Computed values

H/Si(100)-(2×1) at one H per dimer atom, reaction AsH3 → AsH2* + H* (opening one of the surface's Si-Si bonds), 1.18 nm² cell by HSE06-D3(BJ)//r²SCAN+rVV10 (remark: r2SCAN+rVV10 missed its lab check on barriers) => activation energy from the adsorbed state 1.70 eV, transition-state energy referenced to the reactants at infinite separation 1.37 eV
H-passivated GaP(001) with a 2×2 reconstruction, reaction In(CH3)3(g) + H* → In(CH3)2* + CH4(g) (exchange with a surface group; the molecule's C atom bonds to the surface group's H atom, and the rest of the molecule stays on the surface) at a surface P atom, one H on each dimer, 1.18 nm² cell by RPBE//r²SCAN+rVV10 (remark: not checked against measurements) => activation barrier relative to the adsorbed state 0.53 eV, apparent barrier referenced to separated reactants 0.64 eV, Eb,rev referenced to the adsorbed products 1.58 eV, overall activation energy, largest rise from any state to a later one, with desorption included 0.64 eV
clean W(110), reaction Hf(NMe2)4 → C8H23HfN4* + H* (by C-H scission; Hf(NMe2)4 = tetrakis(dimethylamido)hafnium), 1.13 nm² cell by rev-vdW-DF2//r²SCAN+rVV10 (remark: r2SCAN+rVV10 missed its lab check on barriers) => activation energy from the adsorbed state 0.37 eV, transition-state energy referenced to the reactants at infinite separation -3.04 eV
H-Ge(111) surface with each top Ge atom singly terminated, etch step (*Ge)3GeH + HBr(g) → (*Ge)3GeBr + H2(g) (HBr replacing H), 1.25 nm² cell by RPBE//r²SCAN+rVV10 (remark: r2SCAN+rVV10 missed its lab check on barriers) => activation barrier relative to the adsorbed reactants 1.17 eV, ΔE‡ measured from the separated reactants 1.23 eV, reverse activation barrier with respect to the adsorbed final state 1.93 eV, overall activation energy (maximum energy rise from any state to any later state, desorption included) 1.23 eV
Si3N4(0001) (β phase) covered by NH2 at 6.0 per nm² and NH at 6.0 per nm², etch step (*N)2(*NH)Si(NH2) + FNO(g) → (*N)2(*NH)SiF + NH2(NO)(g) (FNO replacing NH2), 1.50 nm² cell by rev-vdW-DF2//r²SCAN+rVV10 (remark: r2SCAN+rVV10 missed its lab check on barriers; a lower path may exist) => activation barrier relative to the adsorbed state 0.81 eV, energy of the TS referenced to the separated reactants 0.40 eV, reverse barrier height referenced to the adsorbed products 2.34 eV
amorphous SiO2 with a surface Si-CH3 density of 4.1 nm⁻², etch step (*O)3Si(CH3) + HF(g) + NH3(g) → (*O)3SiF + CH4(g) + NH3(g) (HF replacing CH3, with NH3 as the proton's relay), at the Si that starts bonded to O at 1.61, O at 1.64, O at 1.66 and C at 1.84 Å, whose 1.84 Å bond breaks, 1.45 nm² cell by HSE06-D3(BJ)//r²SCAN+rVV10 with a CCSD(T) cluster correction (remark: r2SCAN+rVV10 missed its lab check on barriers; a higher saddle may lie on the way; may include the release of crowding strain; one patch of a glass that a learned potential made; one site of one small amorphous model; the saddle covers only a later part of the step) => activation barrier relative to the adsorbed reactants 1.93 eV, ΔE‡ measured from the separated reactants 0.91 eV
clean TiSi2(001) with the C54 structure, reaction Ru(EtCp)(NC4H4) → Ru(EtCp)* + NC4H4* (Ru(EtCp)(NC4H4) = (ethylcyclopentadienyl)(pyrrolyl)ruthenium), 1.57 nm² cell by rev-vdW-DF2//r²SCAN+rVV10 (remark: r2SCAN+rVV10 missed its lab check on barriers; a higher saddle may lie on the way; the adsorbed molecule has a nearly broken bond; the slab has a lower form) => activation energy from the adsorbed state 0.53 eV
H-covered GaN(0001), with one In atom in the nearest like top site that isn't bonded to the site, reaction H* + H* → H2(g) (recombinative desorption) at two neighbouring top atoms (Ga-H and Ga-H), H on three top atoms in four, 1.05 nm² cell by r²SCAN+rVV10 (remark: this method missed its lab check on barriers) => barrier height 2.55 eV
a-HfO2 with 6.7 F/nm², reaction F* + aniline → NHPh* + HF, 1.19 nm² cell by ωB97M-V//r²SCAN+rVV10 (remark: r2SCAN+rVV10 missed its lab check on barriers; includes a rearrangement of the surface; one patch of a glass that a learned potential made; the slab has a lower form) => activation energy from the adsorbed state 1.98 eV
clean Si(001)-2x1, reaction AsH2C(CH3)3(g) → AsHC(CH3)3* + H* (dissociative adsorption) at neighbouring atoms of two dimers in one row (bare Ge and bare Ge), 2.36 nm² cell by rev-vdW-DF2//r²SCAN+rVV10 (remark: r2SCAN+rVV10 missed its lab check on barriers; the path was followed in a higher electronic state) => activation barrier relative to the adsorbed state 0.62 eV, apparent barrier referenced to separated reactants -0.52 eV, activation energy for the back reaction 0.85 eV
clean Ir(111), reaction Me* + H* → CH4 (ligand's removal by adsorbed hydrogen; following CH4 → Me* + H*), 1.02 nm² cell by rev-vdW-DF2//r²SCAN+rVV10 (remark: not checked against measurements) => barrier height 0.66 eV, Eb,rev referenced to the adsorbed products 0.68 eV
amorphous Al2O3 surface bearing 7.2 OH groups per nm², reaction O-H* + Mo(NtBu)2(NMe2)2 → O-Mo(NtBu)2(NMe2)* + HNMe2 (Mo(NtBu)2(NMe2)2 = bis(tert-butylimido)bis(dimethylamido)molybdenum) at a full inhibitor layer of aniline (bound by aniline + OH* → C6H6N* + H2O; 4.5 per nm²), less one molecule per cell,, 1.11 nm² cell by ωB97M-V//r²SCAN+rVV10 (remark: not checked against measurements; crowded by its periodic images; from a constrained structure, not a true saddle; one patch of a glass that a learned potential made; the slab has a lower form) => activation energy from the adsorbed state 6.10 eV
otherwise H-covered 4H-SiC(0001) with bilayer steps, reaction C3H8(g) → CH(CH3)2* + H* (dissociative adsorption; CH(CH3)2 goes to the Si atom and H to the C atom) at an atom of a step's edge and a top atom bonded to it (bare C and bare Si), 2.62 nm² cell by r²SCAN+rVV10 (remark: this method missed its lab check on barriers) => activation barrier relative to the adsorbed state 1.16 eV, apparent barrier referenced to separated reactants 0.73 eV, activation energy for the back reaction 3.45 eV, overall activation energy, largest rise from any state to a later one 1.16 eV
bare monoclinic WO3(001), reaction MoO2Cl2 → MoO2Cl* + Cl* (dissociative adsorption), 1.08 nm² cell by ωB97M-V//r²SCAN+rVV10 (remark: r2SCAN+rVV10 missed its lab check on barriers) => activation barrier relative to the adsorbed state 0.50 eV, apparent barrier referenced to separated reactants -0.62 eV, activation energy for the back reaction 0.12 eV, overall activation energy, largest rise from any state to a later one 0.50 eV
clean Ru(0001), reaction HfCp(NMe2)3 → C11H22HfN3* + H* (by C-H scission; HfCp(NMe2)3 = (cyclopentadienyl)tris(dimethylamido)hafnium) at a full inhibitor layer of CF3COOH (bound by CF3COOH → C2O2F3* + ½ H2; 6.3 per nm²), less one molecule per cell,, 1.57 nm² cell by rev-vdW-DF2//r²SCAN+rVV10 (remark: not checked against measurements; the adsorbed precursor is ionized, so this holds only at about one per cell) => activation energy from the adsorbed state 1.91 eV
hydrogenated amorphous silicon nitride (SiN:H) with 20% H (modelled as Si44N62H26), reaction Si-N + H2O → Si-OH + H-N of one molecule with one Si-N bond, at the bond with the lowest transition state found by rev-vdW-DF2 on r²SCAN+rVV10 geometries (remark: barely checked against measurements; the glass is a bond-switching model; probably about 0.2 eV too low, to judge by coupled cluster on molecules) => E_act with respect to the molecule's most favorable state next to the bond 0.71 eV